Calculated properties

Compound, Functional, Remark, log10 of the forward rate coefficient in s⁻¹ at 200 °C, log10 of the forward rate coefficient in s⁻¹ at 300 °C, log10 of the forward rate coefficient in s⁻¹ at 400 °C, "log10 of the reverse rate coefficient in s⁻¹ per surface site at 300 °C, for unit coverages of the reacting species"
reaction Al(CH3)* → Al* + CH3* on Al-terminated θ-CuAl2(001), harmonic transition-state theory on rev-vdW-DF2, this method missed its lab check on barriers, 8.5, 9.1, 9.4, 7.9